Simulation summary

| Crystal | Symmetry | System | Functional | Remark | Atomic spin population (Voronoi partitioning) [electrons] | s-orbital spin population in the atom's PAW sphere [electrons] | Site-projected net spin of p character (PAW sphere) [electrons] | Integrated d spin density inside the atomic PAW sphere [electrons] |
|---|---|---|---|---|---|---|---|---|
| diamond cubic Si | Fd-3m | Sn on Si's site next to interstitial C, charge +1, spin 1/2, about Cs symmetry, nucleus: Si with 4 Si at 2.31 to 2.36 Å, 3.39 Å from the atom with the most spin, mean of 2 alike | DFT-HSE06 | sensitive to the k-mesh | 0.040 | 0.004 | 0.017 | 0.001 |